DFT results

BiIn2Sb (space group R3m, no. 160); PET-OMAD-S (machine-learned potential); volume per atom: 36.2 Å³/atom